DFT results

| Formula | Space group | System | Functional | Remark | Result |
|---|---|---|---|---|---|
| tetragonal B1 Dy1 Pt1 Rh2 | P4/mmm, no. 123 | - | PET-OMat-S (machine-learned potential) | - | bulk modulus 183 GPa |
| TiSnPtS6 | R3 | at 6 GPa | rVV10 | - | cell volume per atom 18.9 A^3/atom |
| BaSrNi4 | Immm | - | LDA | doubtful: it includes the strain energy of another functional's geometry | ΔE$_f$ 0.07 eV atom⁻¹ |
| tetragonal Mg-Ag-Cu compound MgAg$_2$Cu | I4/mmm | biaxially strained by -1.2% in the (110) plane | HSE12s | - | cell volume per atom 16.4 A^3/atom |
| Rb2SCl4IBr | I4mm | - | PET-MAD-S 1.6 (machine-learned potential) | - | G$_{VRH}$ 7.51 GPa; VRH Young's modulus 18.98 GPa; Poisson's ratio (Voigt–Reuss–Hill average) 0.263; longitudinal sound speed in the polycrystalline material 2.653 km/s; S-wave velocity of the polycrystalline material 1.504 km/s; Debye temperature from elastic constants 159.1 K |
| tetragonal La-Sc-Ir compound LaScIr | P4/nmm | - | HSE06 | - | calculated energy band gap 0.00 eV |
| Pt | Fm-3m | +0.75% biaxial strain in the (111) plane | MEAM (force field) | - | strain energy 1.743 meV atom⁻¹; average of the two in-plane principal stresses (tension taken as positive) 2.436 GPa |
| orthorhombic Y$_4$NS$_3$ | Cmmm | - | MACE-MPA-0 (machine-learned potential) | - | ΔE$_f$ -1.91 eV atom⁻¹ |
| rhombohedral Sc$_2$In$_2$C (scandium indium carbide) | R-3m | - | LDA | - | DOS within ~0.2 eV of E$_F$ 0.583 states/eV per atom |
| tetragonal Mg$_2$Be$_2$OTe$_3$ | P-4m2 | - | PBEsol | - | calculated energy band gap 0.97 eV |
| AuAg | Pmmn | - | r2SCAN | - | DOS within ~0.2 eV of E$_F$ 0.308 states/eV per atom; G$_{VRH}$ 28.11 GPa; VRH Young's modulus 78.52 GPa; Poisson's ratio (Voigt–Reuss–Hill average) 0.397; longitudinal sound speed in the polycrystalline material 3.367 km/s; S-wave velocity of the polycrystalline material 1.392 km/s |
| cubic Ti-Mn-Ga compound TiMn$_2$Ga | Fm-3m | biaxially strained by +2.4% in the (001) plane | r2SCAN+rVV10 | doubtful | cell volume per atom 14.4 A^3/atom |
| 3R-TaSe$_2$ | R3m | at 2 GPa | HISS | - | DOS within ~0.2 eV of E$_F$ 0.611 states/eV per atom; Fermi-surface average of v$_F$ 3.479 10⁵ m/s |
| tetragonal RbCs$_3$N$_6$Br$_2$ | P4 | in the unit cell of Cs$_3$RbN$_6$I$_2$ | r2SCAN | without LO-TO splitting | highest phonon wavenumber at q = 0 (without LO–TO splitting) 2091 cm^-1 |
| CoRu7 | Fm-3m | - | LDA | - | cell volume per atom 12.7 A^3/atom |
| tetragonal Hf-Ti-Sn compound Hf$_5$TiSn$_2$ | I4/mmm | - | GAM | - | calculated energy band gap 0.00 eV |